DFT results

r²SCAN+D4 gives tungstenite (tungsten disulphide) (space group P6₃/mmc) a vacuum level offset ΔE_vac between the two sides of an isolated layer of 0.00 eV.
r²SCAN+rVV10 predicts that ZrTeS (space group P3m1) has a vacuum level offset ΔE_vac between the two sides of an isolated layer of 0.04 eV.